DFT results

Calculations on a 2D sheet of bismuth sulfide Bi2S3 (biaxially strained in plane by -2%) with HSE06 yield a CBM depth below vacuum of 4.05 eV.
Calculations on Gd6Pt2Ga intermetallic in Immm, #71 with PBE+U yield an a of 9.464 Å, a lattice constant b of 9.735 Å and a unit cell dimension c of 10.59 Å.
With PBE+U, we obtain for Li2MgFeF7 in Ima2 a formation energy per atom of -3.17 eV atom⁻¹.
With PBEsol, we obtain for ZrTi2O6 in C2 (+0.75% biaxial strain in the (100) plane) a longest Zr–X distance (X = first-shell neighbor) of 1.956 Å.
Calculations on a 2D sheet of HfNBr with PBEsol yield a calculated minimum direct band gap of 2.010 eV.
Calculations on the manganese zinc sulfide MnZn2S3 in I-4m2, #119 with HSE06 yield a calculated electronic band gap of 3.62 eV.
Calculations on GaAl3P3As in Cm (+2% biaxial strain in the (001) plane) with PBEsol+D3(BJ) yield a harmonic mean of the directional hole effective masses of 0.258 m_e.
With PBE+SOC, we obtain for a sheet of TiSnS4 (on the lattice of TiSnSe4) a CBM depth below vacuum of 6.31 eV.